| compound | space group | system | functional | result |
|---|---|---|---|---|
| triclinic Br4I2InNaSr2 | No. 1 | at 1 GPa | PBEsol | static dielectric constant 8.5 |
| hexagonal BiK2Na | No. 194 | -3% biaxial strain in the (0001) plane | MACE-MPA-0 (machine-learned potential) | lowest optical phonon at the zone centre (negative if imaginary) 31.69 cm⁻¹ |
| tetragonal AlIn2Sc | No. 119 | - | PBEsol | elastic Debye temperature 334.5 K |
| hexagonal HgSnYb | No. 186 | -2% biaxial strain in the (0001) plane | r2SCAN | energy relative to the unstrained cell 8.607 meV/atom; mean in-plane stress, positive in tension -2.764 GPa |
| trigonal ordered Mg0.5Zn0.5S0.25Se0.75 | No. 156 | -2% uniaxial strain along [11-20] | LDA | theoretical smallest direct gap 1.318 eV |
| Ba4Pt2ZnCuSb4 | Imm2 | -3% uniaxial strain along [001], other dimensions held | HSE06 | theoretical band gap 0.00 eV |
| rhombohedral AsIn5N2P2 | No. 160 | - | PBEsol | lowest optical phonon at the zone centre (negative if imaginary) 31.98 cm⁻¹ |
| rhombohedral AsInSeZn | No. 160 | - | PBEsol | shear modulus (Hill average) 25.84 GPa; Young's modulus (Hill average) 67.51 GPa; elastic constant C11 98.09 GPa; elastic constant C12 40.90 GPa; elastic constant C13 34.81 GPa; elastic constant C33 106.1 GPa |
| orthorhombic ordered Ga0.6Al0.4As0.2Sb0.8 | No. 44 | -1.5% uniaxial strain along [010] | PBEsol | volume 27.3 Å³ per atom |
| monoclinic Ga2SSe2 | No. 9 | - | HSE06 | theoretical smallest direct gap 2.621 eV |
| rhombohedral ordered Cd0.5Zn0.5S | No. 160 | +1.5% shear strain between [0001] and [11-20] | r2SCAN | lowest optical phonon at the zone centre (negative if imaginary) 33.44 cm⁻¹ |
| tetragonal ordered SrCdSi0.5Ge0.5 | No. 99 | - | HSE06 | elastic constant C33 78.64 GPa; elastic constant C44 31.26 GPa; Poisson's ratio (Hill average) 0.228; longitudinal speed of sound in a polycrystal 4.043 km/s; transverse speed of sound in a polycrystal 2.401 km/s; elastic Debye temperature 266.5 K |